Computed values

Task: estimate the r2SCAN result for NbW$_3$C$_2$N$_2$ [Pmm2].
Answer: maximum distance from C to its first-shell neighbors 2.245 angstrom

Task: estimate the PBE result for Sn$_2$Si$_3$C$_5$ [Cm] (uniaxial [010] strain of -2.4%).
Answer: maximum distance from C to its first-shell neighbors 2.197 angstrom and mean transverse normal strain 0.421 %

Task: estimate the PBE result for Ta$_5$NbC$_6$ [Pmmm] ((001) in-plane biaxial strain of +3%).
Answer: maximum distance from C to its first-shell neighbors 2.309 angstrom and lattice strain Δd/d$_0$ of the (001) planes -1.638 %

Q: What does PBEsol give for Hf$_2$TiC$_3$ [P2/m] ((001) in-plane biaxial strain of -2.4%)?
A: The maximum distance from C to its first-shell neighbors is 2.279 angstrom and the lattice strain Δd/d$_0$ of the (001) planes is 1.397 %.

Task: estimate the PBE result for BC$_2$P [P222$_1$] (uniaxial [100] strain of -2.4%).
Answer: maximum distance from C to its first-shell neighbors 1.834 angstrom and mean transverse normal strain 0.452 %

Task: estimate the r2SCAN result for HfTa4C5 [Immm] (+1% uniaxial strain along [001]).
Answer: maximum distance from C to its first-shell neighbors 2.283 angstrom and mean transverse normal strain -0.231 %

Task: estimate the PBE result for Ge2CO6 [C222].
Answer: maximum distance from C to its first-shell neighbors 1.392 angstrom

Q: What does r2SCAN give for Ta$_6$NbC$_7$ [Immm] ((001) in-plane biaxial strain of +1%)?
A: The maximum distance from C to its first-shell neighbors is 2.257 angstrom and the lattice strain Δd/d$_0$ of the (001) planes is -0.553 %.